{"compound": "Co2O(PO4)", "space_group": "#141", "system": "neutral missing P atom, P-rich limit", "method": "r²SCAN+U", "remark": "Another defect let the crystal relax to a form that is 17 meV per atom lower, so the crystal is unstable at 0 K, and these numbers are for the undistorted form", "formation energy E_f [eV]": 13.27}
{"compound": "CaFeF5", "space_group": "#14", "system": "neutral missing Ca atom, Ca-rich limit", "method": "r²SCAN+U", "formation energy E_f [eV]": 13.64}